Calculated properties

According to PBEsol ΔSCF on HSE06 geometries, an Al atom (bonded to 3 N at 1.87 to 1.90 Å; 1.9 Å from the defect's centre; 6.2 Å into the Al0.25Ga0.75N from the interface at the N face (000-1) of GaN) at an N vacancy (charge 0; spin moment 1 μB; 6.1 Å into the Al0.25Ga0.75N from the interface at the Ga face (0001) of GaN) in a stack of Al₀.₂₅Ga₀.₇₅N grown pseudomorphically on GaN(0001) (remark: atoms' shifts narrowly missed their lab check; one small model of the interface; the alloy is an ordered stand-in; includes a move of the unpaired electrons, which photoemission may not show; the frozen core made Al's shifts 12% off in test molecules) has a final-state (screening) part of the Al 2p shift (relative to the mean line inside the Al0.25Ga0.75N without the defect) of -0.59 eV.